Simulation summary

bare Cu(111) versus amorphous SiO2 with 4.1 OH per nm², initial uptake of methoxo(methyl)bis(methylcyclopentadienyl)hafnium after the inhibitor butylphosphonic acid (100 Pa; a layer with a one-molecule gap in each cell wherever it stays), precursor at 10 Pa / transition-state theory on r2SCAN+rVV10 (no better than guessing on published processes) (remark: this method missed its lab check on sticking probabilities; first steps on ideal surfaces, not a film's selectivity; one patch of a glass that a learned potential made; the reference surface relaxed to a lower form; the slab has a lower form; this approach missed its lab check on selectivity; uptake on Cu(111) may be too low; uptake on SiO2 is rough) / log10 of the uptake rate on Cu(111) over that on SiO2 (150 °C): -20.4 / log10 of the uptake rate on Cu(111) over that on SiO2 (250 °C): -16.4 / log10 of the uptake rate on Cu(111) over that on SiO2 (350 °C): -13.7